Compound; System; Functional; Remark; Result
wz-AlN with a cation-site Sc concentration of 8.33%; stress-free, one quasi-random Al44Sc4N48 cell, uniform polarization reversal through the layered hexagonal structure; r2SCAN+rVV10; -; "volume per cation at the transition state 20.20 Å3; c/a ratio in the transition-state geometry 1.303; computed VBM–CBM gap (at the transition state) 3.2 eV"
polar orthorhombic HfO₂ with both Si substitution (3.12% of cation sites) and uncompensated O-site vacancies (1.56% of O sites); stress-free, one quasi-random Hf31SiO63 cell, uniform polarization reversal with the polar and spacer layers swapping roles; r2SCAN+rVV10; another path to the same state is lower; "volume per cation at the transition state 34.72 Å3; computed VBM–CBM gap (at the transition state) 2.1 eV"
wz-AlN:Ca,Ti with 8.33% Ca and 8.33% Ti as percentages of all cation sites; (0001) film at -2% biaxial strain, one quasi-random Al40Ca4Ti4N48 cell; r2SCAN+rVV10; -; "average volume per cation 21.43 Å3; axial ratio 1.635; ⟨u⟩ 0.3788; mean of the two in-plane normal stresses (positive in tension) -8.3 GPa"
Ce-doped m-HfO₂ (P21/c), 6.25 cat% Ce; clamped to the polar phase's (111) plane at -2% biaxial strain, in its own lowest orientation, one quasi-random Hf30Ce2O64 cell; r2SCAN+rVV10; the monoclinic phase is strongly distorted; "average volume per cation 34.53 Å3; mean of the two in-plane normal stresses (positive in tension) -3.5 GPa"
Si-doped t-ZrO₂ (P42/nmc, 12.5% Si on cation sites); stress-free, one quasi-random Zr28Si4O64 cell; r2SCAN+rVV10; the tetragonal cell is distorted, and is tetragonal only on average; average volume per cation 33.36 Å3
wz-AlN:Mg,V with 16.7% Mg and 8.33% V as percentages of all cation sites; stress-free, one quasi-random Al36Mg8V4N48 cell; r2SCAN+rVV10; -; "average volume per cation 21.56 Å3; axial ratio 1.587; ⟨u⟩ 0.3833"
wz-AlN with a cation-site Lu concentration of 16.7%; (0001) film at -1% biaxial strain, one quasi-random Al40Lu8N48 cell; r2SCAN+rVV10; -; "average volume per cation 22.21 Å3; axial ratio 1.603; ⟨u⟩ 0.3827; mean of the two in-plane normal stresses (positive in tension) -3.9 GPa"
gadolinium-doped ZrO₂ in the polar Pca2_1 phase, Gd on 6.25% of cation sites with compensating V_O on 1.56% of O sites; (111) film at -1% biaxial strain, one quasi-random Zr30Gd2O63 cell, uniform polarization reversal with the polar and spacer layers swapping roles; r2SCAN+rVV10; 4f levels left out; "volume per cation at the transition state 34.07 Å3; computed VBM–CBM gap (at the transition state) 4.3 eV"
lead-doped Hf₀.₅Zr₀.₅O₂ in the polar Pca2_1 phase, Pb on 9.38% of cation sites with compensating V_O on 4.69% of O sites; stress-free, one quasi-random Zr15Hf14Pb3O61 cell; r2SCAN+rVV10; -; "average volume per cation 34.19 Å3; mean polar shift of the anions from ideal fluorite positions 0.275 Å"
zinc-doped Hf₀.₅Zr₀.₅O₂ in the polar Pca2_1 phase, Zn on 6.25% of cation sites with compensating V_O on 3.12% of O sites; stress-free, one quasi-random Hf15Zr15Zn2O62 cell, lowest unconstrained path found for polarization reversal in 32 formula units; r2SCAN+rVV10; -; "volume per cation at the transition state 33.40 Å3; computed VBM–CBM gap (at the transition state) 4.2 eV"
wurtzite GaN with Mg on 8.33% of the cation sites and Nb on 4.17% of the cation sites; stress-free, one quasi-random Ga42Mg4Nb2N48 cell, lowest unconstrained path found for polarization reversal in 48 formula units; r2SCAN+rVV10; -; "volume per cation at the transition state 23.59 Å3; c/a ratio in the transition-state geometry 1.630; computed VBM–CBM gap (at the transition state) 1.9 eV"
vacancy-compensated 12.5 cation% Y-doped ZrO₂ in the polar Pca21 structure (3.12% of O sites vacant, dopants grouped on neighbouring cation sites); stress-free, Zr28Y4O62 cell; r2SCAN+rVV10; the polar phase is strongly distorted; "average volume per cation 34.51 Å3; mean polar shift of the anions from ideal fluorite positions 0.207 Å"
Ti-alloyed polar Pca2₁ ZrO₂ with Ti on 12.5% of cation sites; (111) film at 0% biaxial strain, one quasi-random Zr28Ti4O64 cell; r2SCAN+rVV10; -; "average volume per cation 33.33 Å3; mean polar shift of the anions from ideal fluorite positions 0.268 Å; mean of the two in-plane normal stresses (positive in tension) -0.3 GPa"
tetragonal (P42/nmc) HfO2 with Sm on 12.5% of the cation sites and compensating vacancies on 3.12% of the O sites; stress-free, one quasi-random Hf28Sm4O62 cell; r2SCAN+rVV10; "the tetragonal cell is distorted, and is tetragonal only on average; nearer to cubic than to tetragonal"; average volume per cation 33.71 Å3
Y,Ga-codoped polar orthorhombic (Pca2_1) ZrO₂ with Y on 3.12% and Ga on 3.12% of the cation sites and compensating vacancies on 1.56% of the O sites; stress-free, one quasi-random Zr30YGaO63 cell, lowest unconstrained path found for polarization reversal in 32 formula units; r2SCAN+rVV10; -; "volume per cation at the transition state 33.98 Å3; computed VBM–CBM gap (at the transition state) 4.2 eV"
wurtzite GaN with Zn on 4.17% of the cation sites and Ta on 2.08% of the cation sites; stress-free, one quasi-random Ga45Zn2TaN48 cell; r2SCAN+rVV10; -; "average volume per cation 22.79 Å3; axial ratio 1.626; ⟨u⟩ 0.3770"